Compound  Case  Functional  Remark  Mean lateral stress (at the highest normal stress, tension positive) [GPa]  Shear stress on the boundary plane (at the highest normal stress) [GPa]
(303̄1)[12̄10] symmetric tilt boundary in hexagonal close-packed Ru  tension normal to the boundary at 0 K, lateral lattice fixed, 60-site bicrystal, minimum width 2.7 Å, boundary spacing 12 Å, 450 eV cutoff  r2SCAN  a lower structure of the boundary may exist; the cell's two boundaries interact  15.8  0.0